DFT results

Formula & Case & Theory & Remark & Result \\
\hline
InGaZnO$_{4}$ in the amorphous phase & O atom (bonded to 1 In, 1 Ga and 1 Zn at 1.82 to 2.13 Å), defect-free, quenched sample 4 & r²SCAN & such values missed their lab check; a learned potential made the glass & ¹⁷O NMR quadrupolar coupling parameter C_Q 5.10 MHz; quadrupole asymmetry parameter η 0.80 \\
amorphous InGaZnO_x (In/Ga/Zn molar ratio 3/1/2) & O atom (bonded to 2 In and 1 Zn; 2.72 Å from the defect) at an O vacancy holding two H (charge 0; as two H on metals; the missing O was bonded to 2 In, 1 Ga and 1 Zn; nearest metals In at 2.1 Å, In at 2.1 Å, Ga at 2.3 Å, Zn at 2.8 Å and Ga at 3.3 Å) & LAK on r2SCAN geometries & such values missed their lab check; a learned potential made the glass; includes a lasting rearrangement of the glass & ¹⁷O NMR quadrupolar coupling parameter C_Q 2.93 MHz \\